r2SCAN+rVV10 run on Hf(NEt2)4 adsorbed on hydroxylated anatase TiO2(001), with 4.7 terminal OH per nm², molecular adsorption, coverage 0.39 nm⁻² (remark: the gap nearly closes, so it's sensitive to the cell and method; the real surface's reconstruction is left out; at best metastable, as a reacted form is lower in r2SCAN+rVV10) finished: min. nonbonded d(H···Ti), H in adsorbate, Ti in surface = 2.77 angstrom, largest Hf-N bond length change upon adsorption = 0.013 angstrom, largest change in C-C bond length on adsorption = -0.010 angstrom